First-principles data

Q: What does optB88-vdW give for HfYN₂(112̄0) (R3̄m, rhombohedral) (d_slab = 4.9 Å) (remark: doubtful: it includes the strain energy of another functional's geometry)?
A: The surface energy γ is 2.88 J m⁻².

Q: What does vdW-DF-cx give for Sc₂BaAs₂(101) (I4/mmm, tetragonal) (d_slab = 8.3 Å) (remark: doubtful: it includes the strain energy of another functional's geometry)?
A: The surface energy γ is 1.03 J m⁻².

Task: estimate the r2SCAN result for rutile HfO₂(001) (d_slab = 4.8 Å).
Answer: surface energy γ 2.58 J m⁻²

Q: What does PBEsol+D3 give for wurtzite LiBr(101̄0) (P6₃mc, hexagonal) (d_slab = 3.6 Å)?
A: The surface energy γ is 0.26 J m⁻².

Task: estimate the HISS result for AlGa₂Ca(001) (Pnma, orthorhombic) (d_slab = 11.2 Å) (remark: doubtful: it includes the strain energy of another functional's geometry).
Answer: surface energy γ 0.95 J m⁻²

Task: estimate the r2SCAN result for Nb₂CN(112̄0) (P6̄m2, hexagonal) (d_slab = 6.0 Å).
Answer: surface energy γ 2.99 J m⁻²

Task: estimate the r2SCAN result for the (010) surface of NaMn3O6 (C2/m) (4.2 Å film).
Answer: surface energy γ 1.35 J m⁻²

Task: estimate the PBEsol result for the (100) surface of NaMg2AlS4 (I-42m) (9.0 Å film).
Answer: surface energy γ 0.76 J m⁻²

Task: estimate the HSE06 result for In₂Ni₂Ca(010) (C2/m, monoclinic) (d_slab = 7.9 Å) (remark: doubtful: it includes the strain energy of another functional's geometry).
Answer: surface energy γ 1.01 J m⁻²

Q: What does HSE06 give for AgIrZrSc(110) (F4̄3m, cubic) (d_slab = 4.7 Å) (remark: doubtful: it includes the strain energy of another functional's geometry)?
A: The surface energy γ is 1.29 J m⁻².

Q: What does r2SCAN give for MoCaBa₂O₆(010) (C2/m, monoclinic) (d_slab = 11.7 Å)?
A: The surface energy γ is 1.01 J m⁻².

Task: estimate the BEEF-vdW result for PdNb₂(100) (I4/mcm, tetragonal) (d_slab = 9.5 Å) (remark: doubtful: it includes the strain energy of another functional's geometry).
Answer: surface energy γ 1.87 J m⁻²

Task: estimate the PBEsol result for the (100) surface of ZrAsS (Immm) (5.4 Å film).
Answer: surface energy γ 1.20 J m⁻²

Q: What does HSE06 give for Co₈N(111) (Fm3̄m, cubic) (d_slab = 12.3 Å) (remark: doubtful: it includes the strain energy of another functional's geometry)?
A: The surface energy γ is 1.72 J m⁻².

Q: What does PET-OMAD-S (machine-learned potential) give for the (10-10) surface of HfMoSi (P-62m) (18.2 Å film)?
A: The surface energy γ is 2.60 J m⁻².

Task: estimate the HSE06 result for ordered Zr₀.₅Ti₀.₅PtSi(112̄0) (R3m, rhombohedral) (d_slab = 4.2 Å) (remark: doubtful: it includes the strain energy of another functional's geometry).
Answer: surface energy γ 2.10 J m⁻²

Task: estimate the r2SCAN result for Ti₃B₄(100) (Immm, orthorhombic) (d_slab = 7.6 Å).
Answer: surface energy γ 3.61 J m⁻²

Q: What does HSE12s+SOC give for the (100) surface of In4GaP4Sb (Imm2) (8.4 Å film) (remark: doubtful: it includes the strain energy of another functional's geometry)?
A: The surface energy γ is 0.60 J m⁻².

Task: estimate the PET-MAD-S 1.6 (machine-learned potential) result for BiAuBaSe₃(100) (P2₁/m, monoclinic) (d_slab = 8.4 Å).
Answer: surface energy γ 0.39 J m⁻²

Task: estimate the PET-OMAD-S (machine-learned potential) result for AgPd₄Ca₅(110) (P4/mmm, tetragonal) (d_slab = 9.9 Å).
Answer: surface energy γ 0.68 J m⁻²

Task: estimate the r2SCAN+SOC result for SrBa₂SeO₆(110) (Fm3̄m, cubic) (d_slab = 5.9 Å) (remark: doubtful: it includes the strain energy of another functional's geometry).
Answer: surface energy γ 1.12 J m⁻²

Task: estimate the HSE06 result for the (11-20) surface of CaHgO2 (P63/mmc) (8.9 Å film).
Answer: surface energy γ 0.58 J m⁻²

Q: What does PET-OMat-S (machine-learned potential) give for Si₄CGe₃(100) (I4̄2m, tetragonal) (d_slab = 7.9 Å)?
A: The surface energy γ is 1.25 J m⁻².

Task: estimate the PBEsol result for Ni₄La₂P₃(100) (I4̄m2, tetragonal) (d_slab = 7.9 Å).
Answer: surface energy γ 1.62 J m⁻²